Computed values

## the gas-phase dissociation ZrCl3(NHMe) → ZrCl3 + NHMe
CCSD(T)//ωB97X-D3(BJ) results
remark: not checked against measurements
bond cleavage energy at 0 K: 4.11 eV